First-principles data

Compound	Space group	Functional	Electronic density of states N(EF) with SO coupling [per eV per atom]
Rh4Pt8In	C2/m	DFT (r2SCAN)	1.16